DFT results

r²SCAN + SOC run on Bi2O2(TeO3) (Aem2) finished: valence spin splitting = 0.00 meV, conduction spin splitting = 18 meV, conduction spin splitting coefficient α = 0.24 eV Å
DFT (r2SCAN) run on Zn2Ru4HfGe (P4/mmm) finished: states at the Fermi level = 0.73 per eV per atom